DFT results

CoBiBa2O5 (space group Pnma, orthorhombic) / r2SCAN+U / density 6.54 g/cm³ / energy above competing phases 34 meV/atom